compound	space group	system	functional	remark	result	experiment
MgPtNiAl	F-43m	-	SevenNet-0 (machine-learned potential)	-	minimum optical phonon frequency ω_min at the Γ point (imaginary modes negative) 82.29 1/cm	-
W3Mo3Al2(10-10) surface	#155	6.0 Å film	r²SCAN	-	average distance from each atom to its closest neighbor 2.531 Å; vertical distance between the film's topmost and bottommost nuclei 4.620 Å; closest atom–atom distance 2.452 Å	-
InGeI3(110) surface	#63	16.5 Å film	PBEsol	-	computed Eg 1.6 eV	-
TiS	#109	-	SevenNet-0 (machine-learned potential)	-	E_form -1.4 eV/atom	TiS (P63/mmc): formation enthalpy -65 kcal/mol (298 K)
NbSiC2	Pmn21	(100) surface, 9.5 Å film	PBEsol	-	electronic DOS in a window of about ±0.2 eV centered on the Fermi energy 0.303 states/eV per atom	-
Pt2ZnGa2	#164	-	PBEsol	-	electronic DOS in a window of about ±0.4 eV centered on the Fermi energy 0.310 states/eV per atom	-
Ir3Co	-	(100) thin film, about 8 Å thick, with Ni for the outermost Co	PBEsol	-	magnetic moment 0.2 μ_B/atom	-
K2AcBiSe4	#10	Sr on the Ac site (Sr_Ac), 1 in 4	HSE06	-	ΔE_sub 2.5 eV	-
K2WO3S	#2	Ta on the W site (Ta_W), 1 in 4	PBEsol	-	total spin moment ms of the cell 1 μB; maximum spin magnetic moment on a single atom 0.388 μB	-
Mn4AuC2As	P-6m2	-	PBEsol+DMFT	-	largest paramagnetic-state d-shell local moment at long times 2.464 μB; highest instantaneous on-site magnetic moment of the d electrons 2.919 μB	-
Fe6GeSi	P4/mmm	Mn substituting for Fe (next to 8 Fe and 4 Ge), 1 in 24	PBEsol	-	unit-cell edge length a 3.559 Å; c-axis lattice parameter 7.105 Å; doped-site bond distance d_avg, averaged over the 12 nearest neighbours 2.538 Å; ΔV/V (per-atom volumes) 0.088 %	-
NbNi2Sn	Fm-3m	-	PBEsol	-	electronic DOS in a window of about ±0.2 eV centered on the Fermi energy 0.590 states/eV per atom; mean Fermi velocity ⟨vF⟩ 3.936 10⁵ m/s	-
Ir3Co4	#139	-	PBEsol	-	bulk modulus B0 277 GPa	-
Y4SiSeS2	#10	neutral Se vacancy defect (Vac_Se), 32-atom cell	HSE06	-	electronic DOS in a window of about ±0.4 eV centered on the Fermi energy 0.293 states/eV per atom	-
H4Pb2CuO4Cl2	#99	S on the Cl site (S_Cl) (1-fold site), 1 in 4	MACE-MPA-0 (machine-learned potential)	-	ΔE_sub 2.3 eV	-
KTcO3(001) surface	#11	13.0 Å film	PBEsol	-	surface formation energy 0.1 J m⁻²	-
TaNbW4(11-20) surface	#164	4.5 Å film	PBEsol	-	surface formation energy 3.2 J m⁻²	-
CaCu2Al(10-10) surface	#166	12.1 Å film	HSE06	-	computed Eg 0.0 eV	-
Tl4ZrTe4	C2/m	-	r²SCAN	doubtful	harmonic average of the effective mass of holes over crystal directions 0.486 m0	-
Au2Al	-	(110) thin film, about 10 Å thick, with Hg for the outermost Au	r²SCAN	-	vacuum work function 4.6 eV	-
PtAu5Cu6	#71	-	PBEsol	-	E_form -0.1 eV/atom	-
Ca6IrAg5	#65	-	HSEsol	-	electronic DOS in a window of about ±0.4 eV centered on the Fermi energy 0.470 states/eV per atom	-
Rb4CuSi2O7	P-1	N substituting for O (site 3 of 4), 1 in 14	LDA	doubtful: the moment doesn't fit the electron count, so bands are partly filled on this k-mesh	computed max. energy gap near EF 1.375 eV; computed energy of the lowest unoccupied state relative to the highest occupied state 0.000 eV	-
V2Ni3(100) surface	#63	6.3 Å film	PBEsol	-	electronic DOS in a window of about ±0.2 eV centered on the Fermi energy 1.321 states/eV per atom; degree of spin polarisation around EF 0.13 %; maximum spin magnetic moment on a single atom 0.797 μB	-